First-principles data

With HSE06 on r2SCAN geometries, we obtain for an O atom (bonded to 2 In and 2 Ga; 3.76 Å from the defect) at interstitial H (charge +1; as a hydroxyl; nearest metals Ga at 2.4 Å, Ga at 2.6 Å, In at 2.7 Å, In at 2.8 Å and In at 2.8 Å) in InGaZnO4 with an amorphous structure (remark: such values missed their lab check; a learned potential made the glass) a C_Q (e²qQ/h) of ¹⁷O of -2.66 MHz.